Calculated properties

compound & symmetry & case & theory & remark & minimum stable charge [e] \\
\hline
rhombohedral LaAlO3 & R-3c & vacancy of Al next to interstitial H & HSE & a level of v_Al–H_i may be missing; shallow levels aren't counted & -2 \\